{"compound": "AlN in the flat-layer P6_3/mmc-type hexagonal structure (planarity imposed), 8.33% of cation sites occupied by Y", "system": "pinned to the wurtzite polymorph's (0001) surface mesh, biaxial in-plane strain of +2%, cation disorder from a single Al44Y4N48 SQS", "method": "r2SCAN", "remark": "not checked against measurements", "energy relative to the wurtzite film [meV per formula unit]": 277.2}
{"compound": "gaseous GaH3(NH3)", "system": "name: amminetrihydridogallium", "method": "binary-encounter-Bethe (BEB) theory on G0W0 levels//ωB97X-D3(BJ)", "remark": "not checked against measurements", "total ionization cross section at an incident electron energy of 100 eV [Å²]": 7.64, "total ionization cross section at an incident electron energy of 200 eV [Å²]": 6.19, "total ionization cross section at an incident electron energy of 500 eV [Å²]": 3.85, "total ionization cross section at an incident electron energy of 1000 eV [Å²]": 2.44}
{"compound": "clean Pt(111) single-crystal surface", "system": "ordered monolayer of the carboxylic acid C5H10O2 (R-COOH → RCOO* + ½ H2, R = butyl), 4.28 molecules/nm², 2 per cell", "method": "optB88-vdW on rev-vdW-DF2 geometries", "remark": "this kind of calculation missed its lab check; such changes were mostly too negative; noisy by about 0.05 eV", "WF shift vs. uncoated substrate [eV]": -1.88}
{"compound": "non-crystalline In-Zn oxide of metal composition In:Zn = 5:1", "system": "O atom (bonded to 3 In; 3.18 Å from the defect) at interstitial H (charge +1; as a hydroxyl; nearest metals In at 2.6 Å, In at 2.8 Å, In at 2.9 Å, In at 2.9 Å and In at 3.1 Å)", "method": "r2SCAN", "remark": "not checked against measurements; a learned potential made the glass; without the cell's charged background, about 0.2 eV higher per unit of positive charge; with the core hole its sign may differ", "initial-state contribution to the O 1s binding energy shift from the average over O atoms in the defect-free film [eV]": -0.22, "O 1s binding energy shift in the initial-state approximation, relative to the same atom without the defect [eV]": 0.11}